Calculated properties

Crystal & Case & Method & Remark & Coverage-induced change in adsorption energy from the clean surface (positive if weaker) [eV] \\
\hline
AlH3(N(CH3)3) adsorbed on Al-terminated RuAl(100) precovered with 1.9 dmbd per nm² & 1.61 nm² cell, dmbd: 2,3-dimethylbutadiene & optB88-vdW//rev-vdW-DF2 & the same calculation in rev-vdW-DF2 missed its lab check on clean surfaces; the clean surface's cell may differ in width & -0.05 \\
O* on Mo(110) at an acac* precoverage of 1.7 nm⁻² & 1.75 nm² cell, acac: acetylacetonate & RPBE//rev-vdW-DF2 & the same calculation in rev-vdW-DF2 missed its lab check on clean surfaces; the search may have missed a lower arrangement of the layer; the clean surface's cell may differ in width & -0.08 \\